transition-state theory on r2SCAN+rVV10 (no better than guessing on published processes) gives the initial uptake of bis(tert-butylimido)bis(dimethylamido)molybdenum after the inhibitor (dimethylamino)trimethylsilane (100 Pa; a full layer wherever it stays) on bare Mo(110) surface versus an amorphous Si3N4 surface with 4.3 NH2 per nm² and 4.3 NH per nm² (precursor partial pressure 10 Pa) (remark: this method missed its lab check on sticking probabilities; first steps on ideal surfaces, not a film's selectivity; one patch of a glass that a learned potential made; the limits are for a further step that takes 1 s or no time; the slab has a lower form; this approach missed its lab check on selectivity; uptake on Mo(110) may be too low) a lower limit of log10 of the uptake rate on Mo(110) over that on Si3N4 (250 °C) of -8.3, a lower limit of log10 of the uptake rate on Mo(110) over that on Si3N4 (350 °C) of -9.3, a upper limit of log10 of the uptake rate on Mo(110) over that on Si3N4 (250 °C) of -5.9 and a upper limit of log10 of the uptake rate on Mo(110) over that on Si3N4 (350 °C) of -5.1.